DFT results

Q: What does HSE06 hybrid DFT give for ScGe2 [Cmcm]?
A: The volume is 18.3 Å³ per atom.